Calculated properties

Sc$_{4}$Rh$_{3}$Cu [P4/mmm], (110) facet, 4.5 Å thin film by HSE06 → density of states within about 0.2 eV of the Fermi level 0.347 states/eV per atom
CaAuZn$_{3}$ [I4mm], (100) facet, 4.1 Å thin film by HSE06 (remark: doubtful) → density of states within about 0.2 eV of the Fermi level 0.395 states/eV per atom
HfZr$_{3}$Sb$_{2}$P$_{2}$ [P3m1], (11$\bar{2}$0) facet, 7.6 Å thin film by r2SCAN → density of states within about 0.2 eV of the Fermi level 0.540 states/eV per atom
Y$_{2}$CuGa [Fm$\bar{3}$m] by optB88-vdW → density of states within about 0.2 eV of the Fermi level 0.777 states/eV per atom, mean Fermi velocity 2.247 10⁵ m/s
Cr4Ru, (100) film, about 10 Å thick ({210} on the underlying cubic axes), with W for the outermost Cr by r2SCAN → density of states within about 0.2 eV of the Fermi level 0.924 states/eV per atom
V$_{4}$CrIr$_{5}$ [P4/mmm] by HSE06 → density of states within about 0.2 eV of the Fermi level 0.753 states/eV per atom
Hf3ZrC2N2 [R3m] by HISS → density of states within about 0.2 eV of the Fermi level 0.180 states/eV per atom
Sc2Co3Ga [P63/mmc], (10-10) surface, 8.6 Å film by HSE06 → density of states within about 0.2 eV of the Fermi level 0.455 states/eV per atom, spin polarisation near the Fermi level -21.56 %, largest spin moment on one atom 1.992 μB
Y$_{2}$GeSb, (001)-cut slab, film thickness ~8 Å, plane indexed on the ordered lattice, Lu replacing the outermost Y atoms by r2SCAN → density of states within about 0.2 eV of the Fermi level 0.368 states/eV per atom
Mg$_{2}$PtPd$_{3}$ [Cmmm], (010) facet, 18.2 Å thin film by r2SCAN+SOC → density of states within about 0.2 eV of the Fermi level 0.493 states/eV per atom
Ir$_{2}$Co$_{5}$ [R$\bar{3}$m], (11$\bar{2}$0) facet, 5.2 Å thin film by optB88-vdW → density of states within about 0.2 eV of the Fermi level 1.414 states/eV per atom, spin polarisation near the Fermi level -22.90 %, largest spin moment on one atom 1.833 μB
Sc$_{2}$HfGa [P4/mmm], (110) facet, 4.5 Å thin film by WC → density of states within about 0.2 eV of the Fermi level 0.967 states/eV per atom